Computed values

DD-PBE0 on HSE06 geometries gives a Pd atom occupying a Mg lattice site in rock-salt MgO (charge -1, spin 1/2, about D4h symmetry, nucleus: Mg with 6 O at 2.09 to 2.13 Å, 2.95 Å from the atom with the most spin, mean of 4 alike) a ²⁵Mg NQCC of -1.61 MHz and a ∫(ρ↑ − ρ↓) dV over the atom's Voronoi cell of -0.002 electrons.